Calculated properties

Formula, Theory, Remark, Interfacial work of separation [J/m²], Metal–substrate work of adhesion Wa (not exceeding 2σ_metal) [J/m²], Equilibrium wetting angle θeq [degrees]
NiAl(110) on MgGa2O4(001), r²SCAN+rVV10, this method failed its lab check, 0.80, 0.80, 127